First-principles data

Formula; Symmetry; Functional; Result
ordered ScTa0.5Nb0.5O4; C2, monoclinic; r2SCAN; "average bond length from Ta to its 4 closest atoms 1.905 Å; average bond length from Nb to its 4 closest atoms 1.895 Å"
scandium tantalum oxide (ScTaO4); C2/c, monoclinic; r2SCAN; average bond length from Ta to its 4 closest atoms 1.908 Å